{"formula": "CuAu-type PtNi(210) surface", "xc": "DFT-r2SCAN", "surface energy γ [J m-2]": 1.9}
{"formula": "orthorhombic Zn4BaO5", "sg": "Pmn21", "xc": "DFT-r2SCAN", "ρ_calc [g cm⁻³]": 6.04, "energy above the convex hull of competing phases [meV per atom]": 31, "cohesive energy E_c [eV per atom]": 4.07}
{"formula": "monoclinic MgGeO3", "sg": "C2/m", "xc": "DFT-r2SCAN", "ρ_calc [g cm⁻³]": 4.62, "energy above the convex hull of competing phases [meV per atom]": 108, "cohesive energy E_c [eV per atom]": 5.07, "observed": "MgGeO3 (ilmenite, R-3): density = 4.97 g/cm³"}
{"formula": "orthorhombic WZrNiN4", "sg": "Imma", "xc": "DFT-r2SCAN", "max. atomic moment [μ_B]": 1.46, "J_s [T]": 0.00, "energy advantage of parallel spin alignment over the best alternative arrangement [meV per magnetic atom]": -33}